DFT results

r2SCAN run on orthorhombic CZGeS finished: powder SHG coefficient = 21.9 pm/V, maximum second-order NLO coefficient d for co-polarized fundamental and SH waves = 51.8 pm/V, Miller coefficient = 0.072 pm/V
r2SCAN run on diarsenic pentaselenide [Fdd2] finished: powder SHG coefficient = 24.3 pm/V, maximum second-order NLO coefficient d for co-polarized fundamental and SH waves = 33.3 pm/V, Miller coefficient = 0.156 pm/V
r2SCAN run on Ag2SiS3 [Cmc2_1] finished: powder SHG coefficient = 9.94 pm/V, maximum second-order NLO coefficient d for co-polarized fundamental and SH waves = 11.7 pm/V, Miller coefficient = 0.072 pm/V
r2SCAN run on CsLiSO3·2H2O [Cm] finished: powder SHG coefficient = 0.84 pm/V, maximum second-order NLO coefficient d for co-polarized fundamental and SH waves = 1.43 pm/V, Miller coefficient = 0.313 pm/V
r2SCAN run on InAgSiSe4 [I-4] finished: powder SHG coefficient = 38.1 pm/V, maximum second-order NLO coefficient d for co-polarized fundamental and SH waves = 52.1 pm/V, Miller coefficient = 0.168 pm/V
r2SCAN run on Pb4Zr3TiO12 [I4mm] finished: powder SHG coefficient = 8.45 pm/V, maximum second-order NLO coefficient d for co-polarized fundamental and SH waves = 9.98 pm/V, Miller coefficient = 0.083 pm/V
r2SCAN run on MoNb2O8 [P1] finished: powder SHG coefficient = 6.68 pm/V, maximum second-order NLO coefficient d for co-polarized fundamental and SH waves = 9.65 pm/V, Miller coefficient = 0.115 pm/V
r2SCAN run on ordered Mg0.8Cd0.2Se [P3m1] finished: powder SHG coefficient = 3.29 pm/V, maximum second-order NLO coefficient d for co-polarized fundamental and SH waves = 4.61 pm/V, Miller coefficient = 0.071 pm/V